MACE-MPA-0 (machine-learned potential) predicts that SnAlNi4Hf4 [P4/m] (remark: doubtful: the cell and its end members may not have kept one structure) has an energy of mixing from Hf2Ni2Sn and Hf2Ni2Al in the P4/mbm structure of -5.180 meV/atom.